DFT results

Calculations on Na2Be2Ni7ScAl12O36 [Pm] with r2SCAN yield a heat of formation of -2.42 eV per atom.
Calculations on CoGeNS2 [Pnma] with r²SCAN+rVV10 yield a heat of formation of -0.30 eV per atom.
Calculations on CuBe4O5 [Imma] with r²SCAN+U yield a heat of formation of -2.56 eV per atom.
Calculations on Ca3CoO4 [Pmmm] with r2SCAN yield a heat of formation of -2.67 eV per atom.
With r²SCAN+rVV10, we obtain for CeScCdH7 [P4/nmm] a heat of formation of -0.31 eV per atom.
Calculations on Sc(AsF6)F2 [P21/c] with r²SCAN+rVV10 yield a heat of formation of -3.06 eV per atom.
With r2SCAN, we obtain for CoNi5Al2 [Amm2] a heat of formation of -0.35 eV per atom.
In experiments on GaCl3 (phase not stated), the formation enthalpy is -524.7 kJ/mol, or -1.36 eV/atom (298 K). With r2SCAN, we obtain for gallium trichloride (GaCl3) [R-3c] a heat of formation of -1.16 eV per atom.
With r2SCAN, we obtain for RbPoO3 [Pm-3m] a heat of formation of -1.22 eV per atom.
Calculations on Ta3Mo3C [P4/nmm] (no spin) with r2SCAN yield a heat of formation of -0.33 eV per atom.
Calculations on ZrV2O6 [C2/m] with r²SCAN+U yield a heat of formation of -2.86 eV per atom.
Calculations on YCo(BO3)2 [P2/c] with r²SCAN+U yield a heat of formation of -2.60 eV per atom.
Calculations on Rh24SiB23 [P-3m1] with r2SCAN yield a heat of formation of -0.43 eV per atom.
With r²SCAN+U, we obtain for Ni2SiO3(O2) [P-6m2] a heat of formation of -1.57 eV per atom.
With r2SCAN, we obtain for niobium dioxyfluoride (NbO2F) [Pc] a heat of formation of -3.07 eV per atom.
Calculations on Li2Ba4Hf5Ta6O23 [P-3m1] with r2SCAN yield a heat of formation of -3.12 eV per atom.
Calculations on Nb2Cu2B [P4/m] with r2SCAN yield a heat of formation of -0.26 eV per atom.
Calculations on CoAu2Te5 [P-1] with r²SCAN+rVV10 yield a heat of formation of -0.08 eV per atom.
With r2SCAN, we obtain for LaAu3Zn5 [Cmcm] a heat of formation of -0.42 eV per atom.
With r2SCAN, we obtain for Ca2Nd2Cu3O8 [I4/mmm] a heat of formation of -2.37 eV per atom.
With r²SCAN+U, we obtain for ZrTiO3 [R-3m] a heat of formation of -3.18 eV per atom.
Calculations on In2WO3 [R-3] with r2SCAN yield a heat of formation of -1.48 eV per atom.
Calculations on AcZr5Ga3 [Pbcm] with r2SCAN yield a heat of formation of -0.46 eV per atom.
With r²SCAN+rVV10, we obtain for iridium ditelluride (IrTe2) [P-3m1] (no spin) a heat of formation of -0.30 eV per atom.
With r2SCAN, we obtain for Cr7Ge [I4/mmm] a heat of formation of 0.02 eV per atom.
Calculations on Al6WO12 [R32] with HSE06 yield a heat of formation of -2.89 eV per atom.
With r2SCAN, we obtain for Nb3Ge5 [Immm] a heat of formation of -0.30 eV per atom.
Calculations on MnFeIn2O6 [Pnma] with r²SCAN+U+rVV10 yield a heat of formation of -1.91 eV per atom.
With r2SCAN, we obtain for Ba2WS5 [P21/c] a heat of formation of -1.52 eV per atom.
As measured, AgSbTe2 (Fm-3m) has a formation enthalpy of -44.5 kJ/mol (298 K, EMF). With r²SCAN+rVV10, we obtain for AgSbTe2 [P-3m1] a heat of formation of -0.10 eV per atom.
Calculations on CrRuAl3 [P4mm] with r2SCAN yield a heat of formation of -0.54 eV per atom.
With r2SCAN, we obtain for Sc3Ti2Co2Pd13 [P4/mmm] a heat of formation of -0.71 eV per atom.